First-principles data

SG4 predicts that Cs2InCl5 (I4mm) has a polycrystalline shear modulus in the Voigt-Reuss-Hill approximation of 3.58 GPa, a Young's modulus (Voigt–Reuss–Hill average) of 9.33 GPa, a C11 of 12.28 GPa, a C12 of 5.06 GPa, a C13 of 5.98 GPa and a C33 of 12.25 GPa. PET-OMat-S (machine-learned potential) predicts that CaMn2C2 (Fddd) has a polycrystalline shear modulus in the Voigt-Reuss-Hill approximation of 74.14 GPa, a Young's modulus (Voigt–Reuss–Hill average) of 194.5 GPa, a maximum zone-centre vibrational frequency of the computational cell of 687.3 cm^-1, a Poisson's ratio (Voigt–Reuss–Hill average) of 0.312, a polycrystalline longitudinal elastic wave velocity vl of 7.402 km/s and a polycrystalline shear wave velocity of 3.871 km/s. SevenNet-0 (machine-learned potential) predicts that Ti2CuNiAl10 (Pm) has a polycrystalline shear modulus in the Voigt-Reuss-Hill approximation of 18.23 GPa, a Young's modulus (Voigt–Reuss–Hill average) of 50.45 GPa, a maximum zone-centre vibrational frequency of the computational cell of 306.4 cm^-1, a mixing energy relative to TiCuAl5 and TiNiAl5 in the R3m structure of -1.302 meV per atom, a Poisson's ratio (Voigt–Reuss–Hill average) of 0.384 and a polycrystalline longitudinal elastic wave velocity vl of 5.117 km/s. DFT-PBEsol gives In2GeTe (I-42d) a polycrystalline shear modulus in the Voigt-Reuss-Hill approximation of 19.09 GPa, a Young's modulus (Voigt–Reuss–Hill average) of 49.70 GPa, a C11 of 57.90 GPa, a C12 of 34.22 GPa, a C13 of 33.04 GPa and a C33 of 60.15 GPa.